Simulation summary

crystal & space group & system & theory & remark & result \\
\hline
the aqueous cleavage of the Si-Si bond of SiH2(SiH3)-SiH3 (a cluster model of silicon) by OH⁻ & - & 3 further explicit waters, etchant at 1 mol/L, associative path & DLPNO-CCSD(T)/CBS//B3LYP-D4 plus ωB97M-V/SMD solvation & this method missed its lab check & relative Gibbs energy of the pre-reactive complex (25 °C, separated reactants as zero) 34.3 kJ/mol; free energy of the Si–O bond-forming transition state TS1 relative to the isolated reactants at 25 °C 54.3 kJ/mol; relative Gibbs energy of intermediate 1 (adduct, 25 °C, separated reactants = 0) 42.4 kJ/mol; ΔG‡ of TS2 (Si–Si scission, 25 °C) measured from the separated reactants 60.1 kJ/mol; Gibbs free energy of the second intermediate (bond cleaved, new group on the central atom) relative to the separated reactants at 25 °C 43.3 kJ/mol; ΔG(separated reactants → product complex) at 25 °C -58.9 kJ/mol \\
OSG network (SiCOH) of composition Si$_{32}$C$_{16}$O$_{48}$H$_{32}$ whose bridging units are 25% CH$_{2}$ & - & reaction Si-C + NH3 → Si-NH2 + H-C of one molecule with one Si-C bond, at one 1.87 Å bond picked as typical, with the attacked Si bonded to 2 O and 2 C, and the leaving C to 2 H and 2 Si at angles of 108°, 108° and 120° to the bond, with the molecule beside it, before it reacts & r²SCAN+rVV10 & the glass is a bond-switching model & net atomic charge on the attacked Si (Bader) 3.03 e; Bader charge of the leaving carbon -1.44 e; net atomic charge of the molecule's N from Bader analysis -1.20 e; AIM charge on the hydrogen atom being transferred 0.40 e \\
the 180° domain wall on (100) in tetragonal BaTiO3 & - & at -2.5% biaxial strain across the polar axis & LDA on r²SCAN+rVV10 geometries & not checked against measurements; may not be converged with the cell's length & domain-wall motion barrier per unit wall area 149.0 mJ/m² \\
Ru$_{2}$Al$_{3}$ & I4/mmm, tetragonal & Ru randomly substituted for Al, 6.0 per 100 lattice sites, or 10% of the Al sites & DFT-PBEsol & - & atomic RMSD from ideal lattice sites 0.09 Å; largest principal strain against the perfect crystal at equal volume (in any cell, uncertain by up to 2 points) 2.1 % \\
low-density a-InGaZnO$_{4}$ (ρ = 5.24 g/cm³) & - & O atom (bonded to 2 In and 2 Zn; 3.20 Å from the defect) at an O vacancy (charge +2; the missing O was bonded to 2 In and 1 Zn; nearest metals In at 2.0 Å, In at 2.1 Å, Zn at 2.3 Å, Ga at 3.1 Å and Zn at 3.2 Å) & DFT-r2SCAN & not checked against measurements; a learned potential made the glass; includes a lasting rearrangement of the glass; without the cell's charged background, about 0.2 eV higher per unit of positive charge; with the core hole its sign may differ & initial-state O 1s core-level shift (CLS) from the mean O binding energy in the defect-free film 0.13 eV; initial-state O 1s core-level binding energy shift relative to the same atom in the defect-free structure 0.42 eV \\
the reaction SiHF3* → SiF3* + H* on Si-terminated IrSi(011) (axes b < a < c) & - & - & rev-vdW-DF2 & - & TS Si···H distance (bond cleavage) 1.52 Å; modulus of the imaginary harmonic frequency of the transition structure on a rigid slab 51 1/cm; net charge on the adsorbate at the saddle point (Bader partitioning) -0.05 e; ZPE(TS) − ZPE(reactant state) -0.02 eV \\
HfO$_{2}$ in the monoclinic P21/c structure with 4.69% O-site vacancies, uncompensated & - & stress-free, Hf32O61 cell & DFT-HSE06 & not checked against measurements & shortest pseudocubic lattice parameter 5.121 Å; intermediate pseudocubic lattice parameter 5.172 Å; length of the longest pseudocubic cell edge 5.283 Å \\
gaseous GaHFCl & - & name: chlorofluorohydridogallium & PBE0-D3(BJ)//ωB97X-D3(BJ) & - & vertical IP 11.84 eV \\
gaseous TiCl2Br & - & name: bromodichlorotitanium & ωB97M-V//ωB97X-D3(BJ) & not checked against measurements & vertical electron affinity EA_v 1.81 eV; adiabatic EA 2.28 eV; vertical electron detachment energy of the anion 2.72 eV \\
gaseous MoEt4 & - & - & r²SCAN-D4//PBE0-D3(BJ) & - & E$_{BS}$(M$_{S}$ = 0) − E(S = 1) 49.4 kJ/mol \\
gas-phase reaction Ta(NH2)5 → Ta(NH2)4 + NH2 & - & - & CCSD(T)//PBE0-D3(BJ) & not checked against measurements & ΔH$_{diss}$(298 K) of the bond 352.2 kJ/mol \\
La$_{7}$Rh$_{3}$ & P6$_{3}$mc, hexagonal & r2SCAN structure & r²SCAN + spin-orbit coupling + Boltzmann transport with a constant mean free path & the same calculation in r2SCAN missed its lab check & ordinary low-field Hall coefficient R$_{H}$ for B ∥ a at 295 K (negative for electrons) 2.16 ×10⁻¹⁰ m³/C; low-field ordinary Hall coefficient R$_{H}$ at 295 K for B ∥ c 3.72 ×10⁻¹⁰ m³/C; 295 K ordinary Hall coeff. (low field, avg. over directions, − for electrons, + for holes) 2.68 ×10⁻¹⁰ m³/C \\
slab model of the monoclinic ZrO$_{2}$ (100) surface (P21/c, free-standing, 6 cation layers) & - & 2×1 cell, bare & LDA on r²SCAN+rVV10 geometries & not checked against measurements & surface formation energy (mean of both faces) 1.82 J/m2; ΔE$_{tot}$ w.r.t. the bulk P21/c phase 523.7 meV per cation; size of the vacuum-level shift from one face to the other 0.00 eV \\
gaseous zirconium tetrafluoride (ZrF4) & - & Zr atom (bonded to 4 F), isolated molecule & RPBE ΔSCF on r²SCAN+rVV10 geometries & its lab check passed, but lacked some of these elements; its calibration, in a metal, may not carry over; less sure for a transition metal in a compound & Zr 3d5/2 core ionization energy (vacuum-level reference, calibrated using one measured peak) 190.27 eV \\
H_i in a-In-Ga-Zn-O (In:Ga:Zn = 1:4:1) & - & charge +1, as a hydroxyl whose O is bonded to Ga at 1.89 Å, In at 2.35 Å, Zn at 2.38 Å, with the next O 2.35 Å from H & DFT-r2SCAN & a learned potential made the glass; this method's wavenumbers just missed their lab check & harmonic ν(O-H) 3690 1/cm; O-H bond length 0.970 Å; net Bader charge of H 0.60 e \\
gas-phase dissociative ionization e⁻ + SnH2(OMe) → SnH(OMe) + H⁺ + 2 e⁻ & - & - & PBE0-D3(BJ)//ωB97X-D3(BJ) & not checked against measurements & thermochemical onset at 0 K 15.12 eV \\